First-principles data

compound	symmetry	system	functional	remark	result	observed
Fe-Co-Pd compound Fe2Co3Pd3	P3m1, trigonal	-	HSE06	doubtful: it includes the strain energy of another functional's geometry	enthalpy of formation -0.20 eV atom⁻¹	-
zirconium silver selenide (Zr2AgSe4)	I4_1/amd, tetragonal	point defect W_Zr, 1/8 substitution	HSE06	-	ΔE_sub 3.07 eV	-
manganese iron germanide (MnFeGe)	Pmmn, orthorhombic	point defect Os_Fe, 1/8 substitution	r2SCAN	-	ΔE_sub 0.47 eV	-
CaGeO3 perovskite	Pnma, orthorhombic	point defect Sr_Ca, 1/8 substitution	HSE06	-	theoretical largest gap near E_F 3.697 eV; theoretical occupied-unoccupied gap 3.697 eV	-
lithium gallium silicide (LiGaSi)	F-43m, cubic	(110) face, 4.1 Å thick	HSE06	doubtful: it includes the strain energy of another functional's geometry	surface energy 0.85 J m-2	-
Y3IrO	Cmcm	-	SevenNet-l3i5 (machine-learned potential)	-	arithmetic mean of the Voigt and Reuss shear moduli 25.89 GPa; VRH-averaged elastic modulus E 71.71 GPa; Poisson's ratio (Voigt–Reuss–Hill average) 0.385; polycrystalline longitudinal sound velocity 4.217 km s⁻¹; transverse wave speed c_T in a polycrystalline solid 1.823 km s⁻¹; Debye temperature derived from elastic moduli 224.9 K	-
Y5CuGa4	P4/mmm	(101) surface, 13.7 Å film	HISS	-	WF 3.54 eV	-
Ru-Rh compound Ru7Rh5	P-6m2, hexagonal	point defect Ag_Rh (next to 12 Rh), Ag doping level: 6.67%	PBEsol	-	a-axis length 2.695 Å; lattice parameter c 25.71 Å; ⟨d⟩ from the doped site to its 12 NNs 2.719 Å; volumetric strain based on volume per atom 0.574 %	-
ordered W0.5Mo2.5Ir2Pt	Pmm2, orthorhombic	neutral point defect W_Pt (site 1 of 2), 48-atom supercell, referenced to the pure elements	PBEsol	-	E_form 1.40 eV	-
Au-Ag-In compound Au4Ag3In2	C2/m, monoclinic	-	r2SCAN	-	mean density of states in a window of roughly ±0.2 eV centred on E_F 0.283 states/eV per atom	-
chromium phosphide (CrP)	-	thin (100)-oriented layer, thickness ≈ 9 Å, V substituted for the outermost Cr	HSE06	doubtful	WF 4.21 eV	-
Cr4AgZnTe5Se3	Cm, monoclinic	-	PET-OMat-S (machine-learned potential)	-	volume 24.8 A^3/atom	-
Mn-Co-Ni-Pt compound MnCo2Ni2Pt3	Cm, monoclinic	-	MGGAC	-	mean density of states in a window of roughly ±0.4 eV centred on E_F 0.643 states/eV per atom; spin polarization around the Fermi energy -51.66 %; largest on-site spin moment 3.952 μ_B	-
gold tin antimonide (Au2Sn2Sb)	Cmc2_1, orthorhombic	-	OFR2	-	mean density of states in a window of roughly ±0.4 eV centred on E_F 0.404 states/eV per atom	-
barium platinum nickel germanide (Ba2Pt4NiGe3)	P-4m2, tetragonal	-	LDA	-	mean density of states in a window of roughly ±0.4 eV centred on E_F 0.767 states/eV per atom	-
ordered CdS0.75Te0.25	Cm, monoclinic	-	r2SCAN	-	volume 27.7 A^3/atom	-
chalcopyrite ZnGeP2	I-42d	W substituting for Ge, 1 in 10	DD-RSH-CAM	-	theoretical occupied-unoccupied gap 0.855 eV	-
rock-salt PbTe	Fm-3m, cubic	point defect Ru_Pb, 1/16 substitution	HSE06	-	theoretical largest gap near E_F 1.089 eV; theoretical occupied-unoccupied gap 1.089 eV	undoped PbTe (rock salt, Fm-3m): band gap 0.32 eV (300 K)
ordered Sr0.5Ca0.5Ag	P4/mmm, tetragonal	(110) face, 10.6 Å thick	r2SCAN+D3(BJ)-ATM	-	surface energy 0.71 J m-2	-
Rb2PdI2Br4	I4/mmm, tetragonal	-	r2SCAN	-	theoretical largest gap near E_F 0.680 eV; theoretical occupied-unoccupied gap 0.680 eV	-
Rb2MoO2S2	C2/c, monoclinic	(001) face, 12.7 Å thick	PBEsol	-	surface energy 0.13 J m-2	-
FrLuS2	-	(11-20) film, about 8 Å thick (on the ordered crystal's own axes), with Rb for the outermost Fr	PBEsol	-	ionization potential (IP) 4.39 eV	-
Fr2HgF2Cl2	I4/mmm, tetragonal	-	r2SCAN	-	volume 29.1 A^3/atom	-
Mn-Au-Cu compound MnAu8Cu2	-	thin (110)-oriented layer, roughly 8 angstroms thick, using the ordered phase's crystallographic axes, outermost gold atoms replaced by silver	HSE06	-	mean density of states in a window of roughly ±0.2 eV centred on E_F 0.270 states/eV per atom; largest on-site spin moment 4.552 μ_B	-
Zr3MoRh2	P4/mmm	neutral Mo vacancy, 24-atom cell	HSE06	-	mean density of states in a window of roughly ±0.4 eV centred on E_F 0.554 states/eV per atom	-
Pb4AsSbBr2	P2/m, monoclinic	point defect Te_Br (site 2 of 2), 1/8 substitution	HSE06	-	theoretical occupied-unoccupied gap 0.000 eV	-
padmaite (PdBiSe)	-	neutral point defect Pd_Se, 24 atoms/cell	PBEsol	-	mean density of states in a window of roughly ±0.4 eV centred on E_F 0.422 states/eV per atom	-
Sc-Ir-Co compound Sc2IrCo	Fm-3m, cubic	(110) face, 11.1 Å thick	r2SCAN	-	mean density of states in a window of roughly ±0.2 eV centred on E_F 0.556 states/eV per atom; spin polarization around the Fermi energy -15.04 %; largest on-site spin moment 1.526 μ_B	-
RbMgBi	P4/nmm	-	LDA	doubtful: the gap is so narrow that the bands may be inverted	electron effective mass 0.04 m₀	-
Sr4N2BrI	R-3m	C substituting for N, 1 in 8	r2SCAN	-	ΔE_sub 3.53 eV	-
Sr2ZnO2I2	C2/m, monoclinic	point defect Sb_Zn, 1/6 substitution	PBEsol	-	total magnetic moment per cell 1 μ_B; largest on-site spin moment 0.154 μ_B	-
NbSe2Br2	C2/m	sheet, 1 layer	PET-OMAD-S+D3(BJ) (machine-learned potential)	-	energy of cleavage 0.51 J m-2	-